Calculated properties

[optB88-vdW//rev-vdW-DF2] CH₃CH₂CH₂* → CH₃CHCH₂* + H* on Mo(111) (remark: the same calculation in rev-vdW-DF2 missed its lab check): E_a from the adsorbed reactant = 0.44 eV
[DFT (r2SCAN)] InGaZnO₄ in the amorphous state, Ga atom (bonded to 4 O; 3.93 Å from the defect) at interstitial H (charge -1; as H on metal; nearest metals Ga at 1.7 Å, Zn at 1.7 Å, Ga at 3.0 Å, In at 3.3 Å and Ga at 3.4 Å) (remark: such values missed their lab check; a learned potential made the glass; the structure isn't a minimum in HSE06; usually not the lowest form at this charge): NQCC C_Q for Ga-71 = 14.5 MHz, quadrupole asymmetry parameter η = 0.43
[DFT-PBEsol] otherwise H-terminated Si(001)-2×1, band of the symmetric Si-H stretch of SiH3 bonded to Ge (2 modes per cell) at the reacting site after the step Si2H6(g) → SiH3* + SiH3* (at neighbouring atoms of two dimers in one row (bare Ge and bare Ge)), 2.4 nm² surface cell (remark: not checked against measurements; the product may have lower forms; rough, from few k-points): IR intensity per cell summed over both in-plane directions = 72 km/mol
[rev-vdW-DF2] cyclo[C(CH₃)(SiI₃)CHCHCHCH]/PtSi(011), Si-terminated (axes b < a < c): shortest C-Si distance (adsorbate C, surface Si) = 1.94 Å, maximum C-C bond length within the adsorbate = 1.57 Å, C–Si bond length in the adsorbate = 1.96 Å, Si–I bond length in the adsorbate = 2.47 Å
[transition-state theory on rev-vdW-DF2//r2SCAN+rVV10] clean TiN(100) surface, reaction Ru(EtCp)2 → C14H17Ru* + H* (by C-H scission, on the surface's metal atoms; Ru(EtCp)2 = bis(ethylcyclopentadienyl)ruthenium) at a full inhibitor layer of bis(dimethylamino)dimethylsilane (bound by SiMe2(NMe2)2 → SiC4H12N* + C2H6N*; 1.1 per nm²), less one molecule per cell,, in-plane cell area 1.78 nm², pressure of the gas 10 Pa (remark: not checked against measurements; assumes that the H is carried off; from a constrained structure, not a true saddle; with estimated vibrations): log10 of the net rate per site in s⁻¹ at 150 °C, ignoring competing reactions = -4.2, log10 of the net rate per site in s⁻¹ at 250 °C, ignoring competing reactions = -3.6, log10 of the net rate per site in s⁻¹ at 350 °C, ignoring competing reactions = -3.1
[r2SCAN + SOC] hexagonal dipalladium silicide (P6̄2m) (remark: not checked against measurements): areal ballistic conductance for transport normal to the (0001) plane = 0.480 ×10¹⁵ S/m², areal ballistic conductance for transport normal to the (101̄0) plane = 0.356 ×10¹⁵ S/m², areal ballistic conductance for transport normal to the (112̄0) plane = 0.364 ×10¹⁵ S/m², areal ballistic conductance for transport normal to the (101̄1) plane = 0.442 ×10¹⁵ S/m², mean ballistic G/A, averaged over all planes = 0.399 ×10¹⁵ S/m²
[r2SCAN+rVV10] initially bare HfO₂(1̄11) (monoclinic phase) + 3.1 HCl/nm² adsorbed, 1.31 nm² supercell (remark: a rebuilt layer, which a real surface needn't reach): back-bond scission count per cell = 1
[rev-vdW-DF2] SiF₂N(CH₃)₂/MoSi₂(110) (tetragonal phase, Mo/Si-terminated): shortest N-Si distance (adsorbate N, surface Si) = 2.03 Å, shortest Si-Mo distance (adsorbate Si, surface Mo) = 2.47 Å, nearest-neighbour distance from adsorbate Si to surface Si = 2.83 Å, C–N bond length in the adsorbate = 1.48 Å, N–Si bond length in the adsorbate = 1.91 Å, Si–F bond length in the adsorbate = 1.63 Å
[a collision-limit estimate on ωB97M-V//PBE0-D3(BJ) with Lindemann falloff] gas-phase reaction AlH2(Me-amd) → AlH(Me-amd) + H, Me-amd: N,N'-dimethylacetamidinate (remark: not checked against measurements): upper-limit log10 k (k in s⁻¹) at 300 °C with 100 Pa of N₂ as bath gas = -17.2
[r2SCAN+rVV10] monoclinic (P21/c) ZrO2 with Ge on 12.5% of the cation sites, with the dopants clustered on neighbouring sites, stress-free, Zr28Ge4O64 cell (remark: not checked against measurements; the monoclinic phase is strongly distorted): energy relative to the polar orthorhombic Pca2_1 phase = -6.6 meV per formula unit
[RPBE//rev-vdW-DF2] TiBr adsorbed on Si-terminated C54-TiSi2(111) precovered with 8.8 Si per nm², 1.36 nm² cell (remark: the same calculation in rev-vdW-DF2 missed its lab check on clean surfaces): ΔE_f (vs. Ti(s), HBr(g), H₂(g)) = -2.24 eV, shift in adsorption energy vs. the clean surface (positive if weaker) = 0.00 eV
[r2SCAN+rVV10] clean Si(001)-2×1, reaction BH3(g) → BH2* + H* (dissociative adsorption; BH2 goes to the Sb atom and H to the Si atom) at the two atoms of one dimer (bare Si and bare Sb), 2.36 nm² cell (remark: other bonds change too): ZPE(product) − ZPE(separated reactants) = 0.07 eV